Crystal & Space group & Theory & Formation energy [eV/atom] \\
\hline
NaInO2 & I-42d & r2SCAN meta-GGA & -1.70 \\